Computed values

Formula  Symmetry  Method  Remark  ΔE_f [eV per atom]
SrBiCuS2Se  Cmcm  SCAN  doubtful: it includes the strain energy of another functional's geometry  -0.98
FeRu5Sn6  C2/m  SevenNet-l3i5 (machine-learned potential)  -  -0.09
Rb2IrBr5  P4/mmm  DFT-LDA  -  -1.37
Mn4FeRu3Ni4Al4  P-43m  DFT (PBEsol)  -  -0.31
LaCuO2  P63/mmc  SevenNet-0 (machine-learned potential)  -  -2.37
VHfTaO6  P42nm  DFT (PBEsol)  -  -2.98
ZrNi2SiGe  I4mm  r2SCAN meta-GGA  -  -0.72
HfTi3CrC5  R3m  SCAN+rVV10  -  -0.75